First-principles data

Calculations on TaW [#40] with DFT-PBEsol yield a density of states within about 0.4 eV of the Fermi level of 0.871 states/eV per atom.
Calculations on a sheet of W3NbSe2Te6 [Pm] (1 layer) with r²SCAN+rVV10 yield a computed band gap of 0.00 eV.
Calculations on Ca₂GeO₆Sn₃ [#8] with DFT (LDA) (remark: doubtful: it includes the strain energy of another functional's geometry) yield an energy of mixing from CaSnO2 and GeSnO2 in the P4mm structure of -22.08 meV/atom.
Calculations on AlB₂N₄Sc [#156] with MACE-MPA-0 (machine-learned potential) yield a volume of 9.1 Å³/atom.
Calculations on AgBiK₂ [#63] with PBE+D3(BJ) yield a computed band gap of 0.95 eV.
With PBE+D3, we obtain for the (11-20) surface of PbSb2O6-type calcium metaantimonate [#162] (t_film = 5.3 Å) a computed band gap of 1.87 eV. In experiments on bulk CaSb2O6 (layered structure, P-31m), the band gap is 3.6 eV.
With DFT-r2SCAN, we obtain for the (0 1 0) surface of IrO₄Ti [#65] (t_film = 12.9 Å) a surface energy of 1.05 J/m2.
With DFT-PBEsol, we obtain for the (100) surface of In3P2Sb [Imm2] (8.7 Å film) an electron affinity of 4.00 eV.